Computed values

## hexagonal Gd2O3 in P-3m1, no. 164, +2.25% [1-100]/[0001] shear strain
PBEsol+SOC results
largest atomic spin magnetic moment: 6.736 μ_B
magnitude of the largest atomic orbital magnetic moment: 0.016 μ_B

## PbRuTeO6 in P312, no. 149, (0001) biaxial strain, ε = -2%
DFT-LDA results
largest atomic spin magnetic moment: 1.351 μ_B

## AuCrS2 in R-3m, no. 166
r²SCAN+rVV10 results
largest atomic spin magnetic moment: 2.878 μ_B

## La2VNiO6 in R-3
DFT (PBEsol) results
remark: not the ground state; doubtful
largest atomic spin magnetic moment: 1.401 μ_B

## Ca2VO3 in Immm, -1.6% uniaxial strain along [010]
HISS results
largest atomic spin magnetic moment: 2.462 μ_B
ΔE vs. the undeformed cell: 2.811 meV atom⁻¹
applied uniaxial stress (σ > 0 for tension): -4.696 GPa

## NbMoSeTe3 in P3m1, no. 156, (0001) biaxial strain, ε = -1.5%
optB86b-vdW results
remark: doubtful: a missing or small moment may come from starting with too little spin, or none
largest atomic spin magnetic moment: 0.002 μ_B

## Eu3Sn2Se2Te3 in R3m
DFT (PBEsol) results
largest atomic spin magnetic moment: 6.843 μ_B

## Mn3BiI3 in Pm, no. 6, constrained to the Zn3BiI3 lattice
HSE06 hybrid DFT results
largest atomic spin magnetic moment: 4.685 μ_B

## MnTiF6 in P-1, no. 2
r2SCAN meta-GGA results
largest atomic spin magnetic moment: 4.582 μ_B

## Ba2CrVSO5 in I4mm
PBEsol+SOC results
remark: not the ground state
largest atomic spin magnetic moment: 2.621 μ_B
magnitude of the largest atomic orbital magnetic moment: 0.048 μ_B

## NiSnF6 in R-3, no. 148, [0001] axis strained by -3%, remaining dimensions unchanged
LAK results
largest atomic spin magnetic moment: 1.802 μ_B

## Mg2NiO3 in P-3m1, no. 164
r2SCAN meta-GGA results
largest atomic spin magnetic moment: 1.667 μ_B

## BaMn2Sb2O in P4/mmm, no. 123
HSE06 hybrid DFT results
largest atomic spin magnetic moment: 3.977 μ_B

## stannite-type CuMn2InSe4 in I-42m, no. 121, (001) biaxial strain, ε = -0.75%
AM05 results
largest atomic spin magnetic moment: 4.127 μ_B

## Sc3VO4Br4 in Fmm2, no. 42, external pressure of 6 GPa
vdW-DF results
largest atomic spin magnetic moment: 1.851 μ_B

## Gd3RbNa2S6 in C2/m, no. 12
AM05+U results
largest atomic spin magnetic moment: 6.880 μ_B